crystal, symmetry, case, method, remark, result
Li_i in amorphous Zr₂Al₂O₇, -, "charge state +1, E_F at midgap, averaged over the lowest-energy site of each cell", PBEsol on r2SCAN geometries, not checked against measurements; a learned potential made the glass, E_sol vs. bulk Li -2.18 eV; incorporation energy relative to an isolated Li atom -3.86 eV
niobium mononitride, P-6m2, "Co atom occupying a Nb lattice site (Co(Nb)), rich limits from the elemental reference phases or the onset of spontaneous vacancy formation, neglecting secondary compound phases", r2SCAN meta-GGA, not checked against measurements, "solution energy of Co under Nb-rich conditions, relative to bulk Co 3.56 eV; solution energy of Co under N-rich conditions, relative to bulk Co 0.90 eV"
titanium trialuminide, I4/mmm, "Au atom occupying a Ti lattice site (Au(Ti)), rich limits from the elemental reference phases or the onset of spontaneous vacancy formation, neglecting secondary compound phases", optB86b-vdW on r2SCAN geometries, not checked against measurements, "solution energy of Au under Ti-rich conditions, relative to bulk Au 1.52 eV; solution energy of Au under Al-rich conditions, relative to bulk Au -0.09 eV"
Si₃₀C₁₀O₅₅H₃₀ model of organosilicate glass (SiCOH) with a methyl-to-silicon ratio of 1:3, -, "one NH3 molecule, deepest energy well in a single cell, centered 2.63 Å from the closest atom of the undisturbed matrix, with a closest contact of 2.51 Å between H and O", r2SCAN on r2SCAN+rVV10 geometries, not checked against measurements; the glass is a bond-switching model, "insertion energy (from the gas phase, negative when bound) -0.26 eV"
densified a-SiO₂, -, "one CO molecule, deepest energy well in a single cell, centered 2.42 Å from the closest atom of the undisturbed matrix, with a closest contact of 2.60 Å between C and O", rev-vdW-DF2 on r2SCAN+rVV10 geometries, not checked against measurements; the glass is a bond-switching model, "insertion energy (from the gas phase, negative when bound) 0.37 eV"
intermetallic Mo₃Al, Pm-3n, "F interstitial defect (Fᵢ), lowest-energy site, F referenced to HF with H₂ as by-product", r2SCAN+rVV10 on rescaled r2SCAN geometries, not checked against measurements, energy of solution ΔE_sol (ZPE not included) 3.84 eV; solution energy E_sol with r²SCAN ZPE 3.81 eV
zirconium mononitride, Fm-3m, "Al atom occupying a N lattice site (Al(N)), rich limits from the elemental reference phases or the onset of spontaneous vacancy formation, neglecting secondary compound phases", RPBE on r2SCAN geometries, not checked against measurements, "solution energy of Al under Zr-rich conditions, relative to bulk Al 4.55 eV; solution energy of Al under N-rich conditions, relative to bulk Al 6.52 eV"
Cu_i in amorphous Si₂N₂O, -, "charge state -1, E_F at midgap, averaged over the lowest-energy site of each cell", HSE06 on r2SCAN geometries, not checked against measurements; a learned potential made the glass; the guest binds to a flaw of the glass in some cells, incorporation energy relative to an isolated Cu atom -1.08 eV
titanium mononitride, Fm-3m, Cu interstitial defect (Cuᵢ), r2SCAN meta-GGA, not checked against measurements, impurity formation energy of Cu with μ_Cu = E_bulk(Cu) 7.73 eV
molybdenum mononitride, Pnma, W interstitial defect (Wᵢ), PBEsol on r2SCAN geometries, "not checked against measurements; the perfect host can distort, which makes this less sure; it pushes an atom of Mo off its site", impurity formation energy of W with μ_W = E_bulk(W) 8.85 eV
tantalum heminitride, "P-31m, trigonal", "Au atom occupying a N lattice site, the lowest of the inequivalent sites", RPBE on r2SCAN geometries, not checked against measurements, solution energy of Au relative to bulk Au and N₂ 8.00 eV
an extra Ru atom in amorphous Ti42Si8N50, -, "relaxed from the largest voids, mean over sites", PBEsol on r2SCAN geometries, not checked against measurements; a learned potential made the glass, E_sol vs. bulk Ru 0.47 eV
interstitial K atom in organosilicate glass (SiCOH) with CH3:Si = 1:1, -, "charge state +1, E_F at midgap, averaged over the lowest-energy site of each cell", PBEsol on r2SCAN geometries, not checked against measurements; the glass is a bond-switching model, E_sol vs. bulk K -1.25 eV; incorporation energy relative to an isolated K atom -2.18 eV
Al3Sc, Pm-3m, Cr on Sc's site, PBEsol on r2SCAN geometries, not checked against measurements, "E_sol(Cr), μ_Cr = E_bulk(Cr), μ_Sc = E_bulk(Sc) 2.36 eV"
porous OSG (SiCOH) network of composition Si₂₇C₁₈O₄₅H₅₄ with three Si atoms for every two methyl groups, -, "one H2 molecule, deepest energy well in a single cell, centered 3.03 Å from the closest atom of the undisturbed matrix, with a closest contact of 2.82 Å between H and O", r2SCAN+rVV10, not checked against measurements; the glass is a bond-switching model, "insertion energy (from the gas phase, negative when bound) -0.08 eV; ZPE correction to the solution energy 0.05 eV"
intermetallic ScAl, Pm-3m, "Cl interstitial defect (Clᵢ), energetically preferred site, Cl with 2 Al and 4 Sc neighbors, referenced to Cl₂ gas", r2SCAN+rVV10 on rescaled r2SCAN geometries, not checked against measurements, energy of solution ΔE_sol (ZPE not included) 0.68 eV; solution energy E_sol with r²SCAN ZPE 0.72 eV
hydrogenated amorphous silicon nitride (SiN:H) with 20% H (modelled as Si44N62H26), -, "one triplet O2 molecule, at one cell's lowest site, centred 2.2 Å from the nearest atom of the undisturbed glass, closest contact O to H 2.39 Å", r2SCAN on r2SCAN+rVV10 geometries, not checked against measurements; the glass is a bond-switching model; the search can miss sites where the gas takes an electron or reacts, "insertion energy (from the gas phase, negative when bound) 0.21 eV"
ditantalum carbide, P-3m1, "Ag atom occupying a C lattice site (Ag(C)), rich limits from the elemental reference phases or the onset of spontaneous vacancy formation, neglecting secondary compound phases", PBEsol on r2SCAN geometries, not checked against measurements, "solution energy of Ag under Ta-rich conditions, relative to bulk Ag 6.80 eV; solution energy of Ag under C-rich conditions, relative to bulk Ag 8.80 eV"
an extra Sc atom in amorphous Al2O3, -, "charge +3, Fermi level at mid-gap, mean over cells' lowest sites", r2SCAN+rVV10 on r2SCAN geometries, not checked against measurements; a learned potential made the glass, E_sol vs. bulk Sc -3.63 eV; incorporation energy relative to an isolated Sc atom -7.82 eV
platinum dialuminide, Fm-3m, "C interstitial defect (Cᵢ), lowest-energy site, C coordinated by 1 Pt and 4 Al, host Pt pushed off lattice sites, C from CH₄ with H₂ released", PBEsol on rescaled r2SCAN geometries, "not checked against measurements; a lower, broken-up form of the interstitial isn't counted", energy of solution ΔE_sol (ZPE not included) 4.17 eV; solution energy E_sol with r²SCAN ZPE 3.63 eV
an extra Co atom in amorphous GeSe2, -, "charge -1, Fermi level at mid-gap, mean over cells' lowest sites", PBEsol on r2SCAN geometries, not checked against measurements; a learned potential made the glass; the guest binds to a flaw of the glass in some cells; charge or spin leaves the guest in some cells; this method may prefer other sites, E_sol vs. bulk Co 0.25 eV; incorporation energy relative to an isolated Co atom -5.57 eV
titanium disilicide, Fddd, "bound S–vacancy pair, with the vacancy on the Ti site,, 4 Ti and 6 Si around S, one Si hop giving V_Si + Si_Ti, vacancy E_f included, relative to S in S₂(g) and removed Ti in its elemental phase", r2SCAN+rVV10 on rescaled r2SCAN geometries, not checked against measurements, energy of solution ΔE_sol (ZPE not included) 3.43 eV; solution energy E_sol with r²SCAN ZPE 3.46 eV
sodium interstitial in amorphous SiBCN with 8% hydrogen, -, "charge state +1, E_F at midgap, averaged over the lowest-energy site of each cell", DD-PBE0 on r2SCAN geometries, not checked against measurements; the glass is a bond-switching model; the guest binds to a flaw of the glass in some cells; the glass settled further in some cells, incorporation energy relative to an isolated Na atom -2.47 eV
single Al impurity in carbon-doped silicon oxide (SiCOH) with 25% CH₂ bridging, -, "charge state +3, E_F at midgap, averaged over the lowest-energy site of each cell", PBEsol on r2SCAN geometries, not checked against measurements; the glass is a bond-switching model, E_sol vs. bulk Al 5.80 eV; incorporation energy relative to an isolated Al atom 1.99 eV